Calculated properties

non-crystalline InGaZnO4 formed by cooling at 3 kelvin per picosecond, In atom (bonded to 5 O; 3.90 Å from the defect) at an O vacancy holding two H (charge 0; as two H on metals; the missing O was bonded to 1 In, 1 Ga and 2 Zn; nearest metals Ga at 1.9 Å, Zn at 2.2 Å, In at 2.4 Å, Zn at 2.5 Å and Ga at 3.5 Å); LAK on r2SCAN geometries (remark: such values missed their lab check, which had only other elements; a learned potential made the glass); ¹¹⁵In quadrupolar coupling constant C_Q -219 MHz